First-principles data

Within r²SCAN, NbTaCu6S8 (110) in P-4m2 (outermost layer a half-occupied layer of Cu, subsurface 4 S) is found to have an outward displacement of the outermost Cu atoms relative to the slab centre of -0.27 Å.
Within r2SCAN+rVV10, the (10-1) surface of Na3YBr6 in P21/c (ending in Br over Br, Br and Na) is found to have an outward displacement of the outermost Br atoms relative to the slab centre of 0.20 Å.
Zr2ScN2 (103) in Immm (outermost layer Zr2ScN2, subsurface Zr2ScN2) was studied in r²SCAN, where its outward displacement of the outermost Zr atoms relative to the slab centre equals -0.07 Å, its outward displacement of the outermost N atoms relative to the slab centre equals 0.07 Å and its outward displacement of the outermost Sc atoms relative to the slab centre equals -0.13 Å.
Within r²SCAN, OsSm3 (001) in Pnma (outermost layer 2 Sm, subsurface Sm) is found to have an outward displacement of the outermost Sm atoms relative to the slab centre of -0.04 Å.
Within r²SCAN, CoYC2 (100) in Amm2 (outermost layer a half-occupied layer of Y, subsurface CoC2) is found to have an outward displacement of the outermost Y atoms relative to the slab centre of -0.32 Å.
Al2Au3Sr (101) in Pnma (outermost layer Sr, subsurface 2 Au) was studied in r²SCAN, where its outward displacement of the outermost Sr atoms relative to the slab centre equals -0.33 Å.
Within r²SCAN, Nb2MgO6 (110) in P4_2/mnm (outermost layer 2 O, subsurface O) is found to have an outward displacement of the outermost O atoms relative to the slab centre of -0.04 Å.
CrCe2N3 (001) in Immm (outermost layer N, subsurface Ce) was studied in r²SCAN, where its outward displacement of the outermost N atoms relative to the slab centre equals -0.04 Å.
The (112) surface of AgPtF6 in P-1 (ending in F over F and 4 F) was studied in r²SCAN, where its outward displacement of the outermost F atoms relative to the slab centre equals 0.04 Å.
inverse perovskite AlTi3N (111) (outermost layer a half-occupied layer of N, subsurface Ti3Al) was studied in r²SCAN, where its outward displacement of the outermost N atoms relative to the slab centre equals -0.29 Å.
MnV10 (010) in C2/m (outermost layer MnV10, subsurface MnV10) was studied in r²SCAN, where its outward displacement of the outermost Mn atoms relative to the slab centre equals -0.11 Å.
Within r²SCAN, CoTaP (001) in Pnma (outermost layer Co, subsurface P) is found to have an outward displacement of the outermost Co atoms relative to the slab centre of -0.13 Å.
PbHgYb (11-20) in P6_3/mmc (outermost layer PbHgYb, subsurface PbHgYb) was studied in r²SCAN, where its outward displacement of the outermost Yb atoms relative to the slab centre equals -0.17 Å, its outward displacement of the outermost Hg atoms relative to the slab centre equals 0.40 Å and its outward displacement of the outermost Pb atoms relative to the slab centre equals 0.16 Å.
Within r²SCAN, Zr2La2O7 (111) in C2/m (outermost layer O, subsurface O and La) is found to have an outward displacement of the outermost O atoms relative to the slab centre of -0.08 Å.
Within r²SCAN, β-BaB4O7 (100) (outermost layer 2 O, subsurface 2 B) is found to have an outward displacement of the outermost O atoms relative to the slab centre of -0.15 Å.
The (011) surface of SrSn4Te5 in Immm (ending in half a plane of Te over Sn, Te, Sn, Te and Sr) was studied in r2SCAN+rVV10, where its outward displacement of the outermost Te atoms relative to the slab centre equals 0.08 Å.
Ti3AgS6 (2-1-14) in P-31c (outermost layer 3 S, subsurface AgTi3) was studied in r²SCAN, where its outward displacement of the outermost S atoms relative to the slab centre equals -0.04 Å.
Within r²SCAN, CsNS2O4F2 (010) in P2_1/c (outermost layer O, subsurface O and SO2) is found to have an outward displacement of the outermost O atoms relative to the slab centre of -0.20 Å.
CuNdSi (10-10) in P6_3/mmc (outermost layer a half-occupied layer of Nd, subsurface CuSi) was studied in r²SCAN, where its outward displacement of the outermost Nd atoms relative to the slab centre equals -0.08 Å.
Within r²SCAN, the (211) surface of DyCrB4 in Pbam (ending in DyCrB4 over DyCrB4) is found to have an outward displacement of the outermost Dy atoms relative to the slab centre of 0.08 Å and an outward displacement of the outermost Cr atoms relative to the slab centre of -0.07 Å.
TiIn2O5 (101) in Pnma (outermost layer TiO2, subsurface InO) was studied in r²SCAN, where its outward displacement of the outermost Ti atoms relative to the slab centre equals -0.08 Å.
Within r2SCAN+rVV10, hexagonal Ge2Sb2Te5 (0001) in P-3m1 (outermost layer Te, subsurface Sb) is found to have an outward displacement of the outermost Te atoms relative to the slab centre of 0.00 Å.
orthorhombic CuSrO2 (010) (outermost layer O, subsurface Sr) was studied in r²SCAN, where its outward displacement of the outermost O atoms relative to the slab centre equals -0.01 Å.
The (001) surface of Sc4Bi2O in I4/mmm (ending in Sc over Bi) was studied in r²SCAN, where its outward displacement of the outermost Sc atoms relative to the slab centre equals -0.38 Å.